DFT results

Q: What does r2SCAN give for MgCu4Sn [F-43m] (+2% uniaxial strain along [110])?
A: The average volume per atom is 14.4 Å³/atom.

Q: What does HSE06 give for cubic cesium lead bromide (+2% (111) biaxial strain)?
A: The computed minimum direct energy gap is 2.292 eV.